Computed values

When the reaction Si3H8(g) → SiH(SiH3)2* + H* (dissociative adsorption) at the two atoms of the upper terrace's last dimer (bare Si and bare Si) on stepped Si(001)-(2×1) with rebonded SB steps, H-terminated except at the reaction site (4.73 nm² slab cell) is calculated with transition-state theory on HSE06-D3(BJ)//r2SCAN+rVV10 (remark: r2SCAN+rVV10 missed its lab check on barriers), the log10(rate/s⁻¹) per free site from the gas at 1 Torr, 400 °C is 3.6, the log10(rate/s⁻¹) per free site from the gas at 1 Torr, 600 °C is 2.9, the log10(rate/s⁻¹) per free site from the gas at 1 Torr, 800 °C is 2.6, the log10(rate/s⁻¹) per free site from the gas at 1 Torr, 1000 °C is 2.4, the log₁₀ of the first-order rate constant for reaction from the adsorbed state, in s⁻¹, at 400 °C is 10.5 and the log₁₀ of the first-order rate constant for reaction from the adsorbed state, in s⁻¹, at 600 °C is 10.9.
We ran transition-state theory on RPBE//r2SCAN+rVV10 on the etch step (*O)3SiF + CF2(g) → (*O)2SiF-CF2-*O (CF2 inserting into the Si-O back bond) on α-cristobalite SiO2(101) surface with 4.9 single silanols/nm² (periodic slab with a lateral area of 1.63 nm²) (remark: r2SCAN+rVV10 missed its lab check on barriers) and found that its log10(r/s⁻¹) for barrier crossing per vacant site from the gas at 1 Torr and 25 °C is -15.1, its log10(r/s⁻¹) for barrier crossing per vacant site from the gas at 1 Torr and 250 °C is -8.2, its log10(r/s⁻¹) for barrier crossing per vacant site from the gas at 1 Torr and 600 °C is -4.4 and its base-10 logarithm of the first-order rate constant in s⁻¹ for reaction of the adsorbed reactant at 25 °C is -5.6.